Simulation summary

crystal  symmetry  case  functional  remark  result
MgCu  Cmcm, orthorhombic  cell parameters taken from MgZn  GGA-PBEsol  -  density of states within about 0.2 eV of the Fermi level 0.360 states/eV per atom; mean Fermi velocity 9.234 10⁵ m/s; Drude plasma energy (mean over directions) 7.512 eV; resistivity times mean free path, ρλ (mean over directions) 9.142 10⁻¹⁶ Ω m²
ZrTiPd₂Cu₂In₂  P-4m2, tetragonal  -  LDA  -  computed band gap 0.0 eV
GaSiS  R-3m, rhombohedral  -  optB88-vdW  -  computed smallest direct gap 0.719 eV
AlTe  R-3m  -  PET-OMAD-S+D3(BJ) (machine-learned potential)  -  volume 29 Å³/atom
NiAg₄  I4/m, tetragonal  -  HSE06  -  density of states within about 0.4 eV of the Fermi level 0.317 states/eV per atom; highest zone-centre vibration of the computed cell 175.4 cm⁻¹
MgZnSnO₄  Imma, orthorhombic  -  GGA-PBEsol  -  mean electronic relative permittivity 4.065; long-wavelength refractive index (mean over directions) 2.016
MnHfO₃  R-3, rhombohedral  -  MACE-MPA-0 (machine-learned potential)  -  volume 13 Å³/atom
Sr₄GeTeI₂  P2/m, monoclinic  -  HISS  doubtful  hole mass (harmonic mean over directions) 0.490 m_e